LAK with a full core hole on r2SCAN geometries run on a-InGaZnO (In:Ga:Zn = 1:3:2), O atom (neighbours Ga at 1.84 Å (which has 4 O), Ga at 1.90 Å (5 O), In at 2.11 Å (5 O); 2.9 Å from the defect) at an O vacancy (charge +2; the missing O was bonded to 2 Ga and 1 Zn; nearest metals Ga at 1.9 Å, Zn at 2.6 Å, Ga at 2.6 Å, Ga at 3.3 Å and Zn at 3.4 Å), convolved with a 1 eV broadening function, energies calibrated on the observed peak of ZnO (remark: such values missed their lab check; a learned potential made the glass) finished: oxygen K-edge absorption peak energy (5th of 5 peaks) = 544.7 eV